DFT results

trigonal CHf6O (P-31c)
functional: r2SCAN+rVV10
volume: 17.5 Å³ per atom